First-principles data

- Al₂Ge₂O₇ in P1̄, no. 2: r2SCAN meta-GGA G-modulus 138 GPa, elastic modulus 347 GPa
- niobium molybdenum carbide (Nb₄MoC₅) in R3̄m, no. 166: r2SCAN meta-GGA G-modulus 203 GPa, elastic modulus 503 GPa
- CdS₂Sb₂Se₂ in Pnma, no. 62: r²SCAN+D4 G-modulus 12 GPa, elastic modulus 32 GPa
- orthorhombic CuO₆Ta₂ in Pmmm, no. 47: r²SCAN+U G-modulus 108 GPa, elastic modulus 274 GPa
- rhombohedral Sb2Se3 in R-3m: r²SCAN+rVV10 G-modulus 22 GPa, elastic modulus 55 GPa
- SrCuP3 in P212121: r2SCAN meta-GGA G-modulus 42 GPa, elastic modulus 104 GPa
- sodium nickel titanium oxide (Na₂NiTiO₄) in P2/c, no. 13: r²SCAN+U G-modulus 78 GPa, elastic modulus 195 GPa
- NO₅Sc₆ in P3̄m1, no. 164: r2SCAN meta-GGA G-modulus 124 GPa, elastic modulus 307 GPa